Simulation summary

| crystal | space group | functional | result |
|---|---|---|---|
| MgCdHg2Se4 | I-42m | PBE0 | calculated E_gap 1.69 eV |
| LaCo2BSi | I4mm | hybrid DFT (HSE06) | DOS near EF (about ±0.4 eV) 0.348 states/eV per atom |